DFT results

| Crystal | Symmetry | System | Functional | Remark | Surface formation energy [J/m2] | experiment |
|---|---|---|---|---|---|---|
| indium(10-10) surface | R-3m | 9.3 Å film | PET-MAD-S 1.6 (machine-learned potential) | - | 0.37 | In (I4/mmm): mean surface energy = 0.63 J/m² (generally measured just below the melting point) |
| ZrNiSi2 | Pmn21 | (100) surface, 7.7 Å film | PBE | doubtful: it includes the strain energy of another functional's geometry | 1.30 | - |